Calculated properties

CuMgCdInTe4 [I-4]
functional: HSE06 hybrid DFT
theoretical band gap E_g: 1.58 eV

Ti4GaC3 MAX phase, (10-12) surface
functional: r2SCAN meta-GGA
E_surf: 2.36 J m-2

Th2Te5 [Cmcm]
functional: r2SCAN+D4
K_0: 42 GPa

rhombohedral BaFe3PtSb12 [R-3], temperature: 300, grain: 50
functional: Boltzmann equation in PET-MAD, on a structure that the potential relaxed and DFT didn't
orientationally averaged lattice thermal conductivity κ_lat with grain-boundary scattering (d = 50 nm, T = 300 K, ML potential, BTE): 2.65 W/(m K)